Simulation summary

Task: estimate the MACE-MPA-0 (machine-learned potential) result for CuCdScO3 (copper cadmium scandium oxide) (space group No. 156).
Answer: elastic constant C11 186.5 GPa, elastic constant C12 85.80 GPa, elastic constant C13 40.34 GPa, elastic constant C33 107.0 GPa and elastic constant C44 -15.57 GPa

Q: What does DFT-PBE give for Mg3Cu5O8 (space group Pm)?
A: The average volume per atom is 11.9 Å^3/atom.

Task: estimate the DFT (LDA) result for intermetallic ZrCoAuIn (space group No. 99).
Answer: D(E) averaged from about 0.2 eV below to about 0.2 eV above EF 0.624 states/eV per atom and mean magnitude of the group velocity on the Fermi surface 3.605 10⁵ m/s

Q: What does PBE+rVV10L give for SnV3Ge4 (tin vanadium germanide) (space group No. 215)?
A: The average volume per atom is 24.5 Å^3/atom.